Calculated properties

Crystal, Symmetry, Case, Functional, Remark, Result, expt.
Mg2Zn2S2SeTe, P1, 2/2 superlattice, DFT-PBE, -, orientationally averaged effective hole mass (harmonic average) 0.438 m₀, -
low-cristobalite AlPO4, -, -, HSE06@PBE, -, calculated VBM–CBM gap 7.6 eV, AlPO4 (phase not stated): optical gap 8.1 eV
CdHgZn2S2Se2, P3m1, 2/2 superlattice, DFT-r2SCAN, -, electron band mass 0.12 m₀, -
Cd2Hg2Zn2Se3S3, Pm, 1/1 superlattice, Stillinger-Weber (force field), -, volume per atom 25 Å³/atom, -
BiSbTe3, -, "sheet, bilayer, 180° twist, Te above subsurface Te", PBE+D3(BJ), doubtful, E_vac − E_VBM 4.7 eV, -
In3GaAs2P2, Pm, 2/2 superlattice, PBE+D3(BJ), -, volume per atom 26 Å³/atom, -
CsNaTe, P4/nmm, -, PET-MAD-S 1.6 (machine-learned potential), -, ΔHf -1.3 eV per atom, -
NbS2, -, "sheet, 180°-twisted bilayer with S in the hollow position", r2SCAN+rVV10, -, average DOS within approximately ±0.2 eV of the Fermi level 0.855 states/eV per atom; adhesion energy between the two layers 0.367 J/m², -
LiCuClBr, Pm, 1 + 1 superlattice, DFT-PBEsol, -, ΔHf -1.1 eV per atom, -
NbAl5, P6_322, -, WC, doubtful: it includes the strain energy of another functional's geometry, ΔHf -0.2 eV per atom, -
Bi2Se3, -, "sheet, two stacked monolayers, same orientation, selenium above deeper-lying selenium", PBE+D3(BJ), -, E_vac − E_CBM 5.1 eV, -
TaNbCN, Pmma, 1 + 1 superlattice, PET-OMat-S (machine-learned potential), -, ΔHf -0.8 eV per atom, -
InBNSb, R3m, -, DFT-r2SCAN, -, ΔHf 0.0 eV per atom, -
SnSSe, -, "sheet, two layers, parallel, S over Se", PBE+D3(BJ), -, calculated Eg (direct) 1.063 eV, -
YLuO3, P-3m1, 2/2 superlattice, DFT-PBE, doubtful, electron band mass 0.47 m₀, -
AlBN2, P3m1, -, DFT-HSE06, -, calculated VBM–CBM gap 5.5 eV, -
SrCa, P4/mmm, 1/1 superlattice, revPBE+D3(BJ), -, volume per atom 46 Å³/atom, -
WSSe, -, "sheet, two layers, turned 180°, Se over S", DFT-PBE, doubtful, E_vac − E_CBM 4.7 eV, -
CdHgSTe, Pmm2, -, DFT-PBEsol, -, calculated VBM–CBM gap 0.0 eV, -
TiSnS2Te2, P3m1, -, r2SCAN+rVV10, -, average DOS within approximately ±0.4 eV of the Fermi level 0.406 states/eV per atom, -
ZrS2, -, "sheet, 2L, θ = 180°, S atop Zr", DFT (LDA), doubtful, E_vac − E_VBM 6.5 eV, -
NbWSe2S2, P-6m2, 2/2 superlattice, GFN1-xTB (tight binding), -, calculated VBM–CBM gap 0.0 eV, -
Mg2ZnCdHg2Te6, Pmm2, 1/1 superlattice, DFT-r2SCAN, -, mass density 5.726 g/cm³; mean NN distance 2.778 Å; lattice parameter a 4.567 Å; unit-cell parameter b 4.575 Å; c 19.34 Å; average distance between Cd and its 4 nearest neighbours 2.833 Å, -
Pt3Se4Te2, -, "sheet, two monolayers in the same orientation, selenium above tellurium", DFT (LDA), doubtful, average DOS within approximately ±0.2 eV of the Fermi level 0.286 states/eV per atom, -